Calculated properties

formula	space group	case	method	mean outward shift of the defect site's first shell of neighbours [Å]	largest shift of a host atom [Å]
Ti6CN5	Cmmm	neutral Ti vacancy (site 4 of 4), 24-atom cell	DFT (PBE)	0.057	0.114
potassium tetrafluoronickelate	Fmmm	neutral V$_{\mathrm{K}}$, 28 atoms/cell	DFT (PBEsol)	0.093	0.162
WNbTe4	P-6m2	neutral tellurium vacancy (next to 3 W), 24-atom supercell	rev-vdW-DF2	-0.184	0.238
NaPSe$_2$	C2/m	neutral V$_{\mathrm{Se}}$ (5-fold site), 32 atoms/cell	DFT (r2SCAN)	-0.971	1.043
Ca4In4SbAs3	R3m	neutral Sb-on-Ca antisite (site 1 of 2), 24-atom cell	DFT (PBEsol)	0.013	0.235
Hg$_3$Zn$_3$Se$_5$Te	P3m1	neutral V$_{\mathrm{Hg}}$ (next to 1 Se and 3 Te), 36 atoms/cell	DFT (PBEsol)	-0.432	0.465
Si$_6$GeC$_5$	P31m	neutral C$_{\mathrm{Si}}$ (site 1 of 3), 36 atoms/cell	DFT (PBE)	-0.228	0.228
HfZrGe2O8	P422	neutral Zr-on-Ge antisite, 24-atom cell	DFT (PBEsol)	0.173	0.182
CuAu-ordered In$_{0.5}$Ga$_{0.5}$P	-	neutral Ga$_{\mathrm{P}}$, 32 atoms/cell	DFT (PBE)	0.049	0.212
LaPd$_5$	P6/mmm	neutral V$_{\mathrm{Pd}}$ (6-fold site), 36 atoms/cell	DFT (PBE)	-0.078	0.162
rhombohedral aluminium fluoride	-	neutral V$_{\mathrm{F}}$, 32 atoms/cell	DFT (r2SCAN)	-0.036	0.068
2H-silicon carbide	P6$_3$mc	neutral V$_{\mathrm{C}}$, (0001)-oriented, in-plane biaxial strain of -0.75%, supercell size 48 atoms	DFT (r2SCAN)	-0.035	0.079
Mg3CdS4	R3m	neutral Mg-on-Cd antisite, under -1.5% of biaxial strain in the (111) plane, 32-atom cell	DFT (PBEsol)	-0.075	0.075
Hf$_2$TaNbC$_4$	C2/m	neutral V$_{\mathrm{Hf}}$ (site 3 of 3), 32 atoms/cell	DFT (r2SCAN)	0.065	0.086
TaW$_2$N$_3$	R32	neutral V$_{\mathrm{N}}$, 24 atoms/cell	DFT (r2SCAN)	-0.023	0.071
MgGePb$_2$N$_4$	I$\bar{4}$	neutral V$_{\mathrm{Pb}}$ (site 1 of 2), 32 atoms/cell	DFT-LDA	0.072	0.430